Formula, Symmetry, System, Method, Remark, Result
HfSiO4, I41/amd, "S on O's site, in the growth that favours it most, with chemical potentials relative to the elements of 0 eV for S and -3.12 eV for O", r2SCAN with HSE06 band edges, not checked against measurements, formation energy with the Fermi level at midgap 2.60 eV
the gas-phase dissociative electron attachment e⁻ + GeH2Ph → GeH2⁻ + Ph, -, -, PBE0-D3(BJ)//ωB97X-D3(BJ), not checked against measurements, thermochemical threshold E_th(0 K) 1.54 eV
the reaction Ir(C2H4)2(Cp)* → Ir(C2H4)(Cp)* + C2H4* on Ir(211), -, -, r2SCAN+rVV10//rev-vdW-DF2, the same calculation in rev-vdW-DF2 missed its lab check; it probably has a faster way to split, "E_TS − E_IS, with the adsorbed reactant as initial state 0.45 eV; transition-state energy relative to the gas-phase reactant -3.83 eV"
second transition state in the aqueous cleavage of the Si-Cl bond of SiH3-Cl by water (helped by HF), -, "3 further explicit waters, etchant at 1 mol/L, associative path; at this point: Si-Cl breaks and 4 H transfers", ωB97M-V/SMD//B3LYP-D4, -, Wiberg bond order (WBO) of the silicon–chlorine bond to the leaving group 0.30; intrinsic atomic orbital partial charge on the central silicon atom 0.93 e; leaving-chlorine IAO charge -0.71 e
Mn-for-Al substitution at the Σ5 (310)[001] symmetric tilt grain boundary in RuAl of CsCl type, -, solute coverage of one atom per 0.84 nm², DFT (PBEsol), not checked against measurements, "E_seg at the most stable segregation site, relative to a substitutional site in bulk RuAl (negative if bound) 0.06 eV"
Rh_2 cluster on Si(111):H with each top-layer Si atom bonded to one H, -, "most stable isomer identified, with any surface reaction", DFT (PBEsol), "the same calculation in r2SCAN+rVV10 missed its lab check; it reacts with the surface, and a lower structure may well be missing", energy released per atom when isolated adatoms aggregate into the cluster (positive if exothermic) 0.04 eV; per-atom energy with the bulk metal as zero 0.88 eV; mean adsorption energy per atom relative to free atoms (positive = exothermic) 5.80 eV
alpha-MoSi2, -, -, RPBE, not checked against measurements, "e-ph coupling constant 0.0957; transport e-ph coupling strength in the a direction, λ_tr,a 0.0912; transport EPC constant λ_tr (c axis) 0.0914; ω_log 29.4 meV"
a free-standing (111) film of 5 cation layers cut from polar orthorhombic (Pca21) Hf0.5Zr0.5O2, -, "polar axis c, Hf and Zr in alternate planes, at +3% biaxial strain, bare", r2SCAN+rVV10, not checked against measurements, average M–O_2c bond length on the positive polar face 2.02 Å; mean Bader charge of 2-coordinate oxygen at the positively polarised face -1.28 e; average M–O_3c bond length on the positive polar face 2.15 Å; mean Bader charge of 3-coordinate oxygen at the positively polarised face -1.33 e; average M–O_4c bond length on the positive polar face 2.21 Å; mean Bader charge of 4-coordinate oxygen at the positively polarised face -1.35 e
"SiOCH, modeled as methylated amorphous SiO2 with 2.8 Si-CH3 and 1.4 OH per nm²", -, "reaction O-H* + GeCl4 → O-GeCl3* + HCl, 1.45 nm² of surface per supercell", r2SCAN+rVV10, one patch of a glass that a learned potential made; the slab may have a lower form, transition-state Bader charge of the reacting O atom -1.43 e; transition-state Bader charge of the reacting H atom 0.59 e; transition-state Bader charge of the reacting Ge atom 2.07 e; transition-state Bader charge of the reacting Cl atom -0.61 e
amorphous InGaZnO4 of low density (4.75 g/cm³), -, "Ga atom (bonded to 4 O and 1 H; to 5 O without the defect; 2.16 Å from the defect) at an O vacancy holding one H (charge -1; as H on metal; the missing O was bonded to 1 In, 2 Ga and 1 Zn; nearest metals Ga at 1.9 Å, Ga at 2.2 Å, In at 2.3 Å, Ga at 2.9 Å and Zn at 3.0 Å)", r2SCAN meta-GGA, "such values missed their lab check; a learned potential made the glass; metals trap two of the electrons, and in HSE06 such forms are almost never as stable as charge +1", ⁷¹Ga quadrupole coupling C_Q (eQV_zz/h) -25.2 MHz; electric-field-gradient (EFG) asymmetry η 0.79
LaCu2Ge2, I4/mmm, r2SCAN structure, LAK + Boltzmann transport with a constant mean free path, the same calculation in r2SCAN missed its lab check, apparent carrier concentration from the magnitude of the mean Hall coefficient at 295 K 1.73 ×10²² cm⁻³; μ_H(295 K) per nm of mean free path 2.29 cm²/(V s)
polar orthorhombic ZrO2 (space group 29) with cation-site Ba at 3.12% and compensating O vacancies on 1.56% of the O sublattice, -, "+2% biaxial strain relative to the polar phase's (111) plane, lowest-energy orientation for this phase, one Zr31BaO63 SQS cell", r2SCAN meta-GGA, not checked against measurements, energy relative to the polar o-phase (Pca2_1) film 0.0 meV per formula unit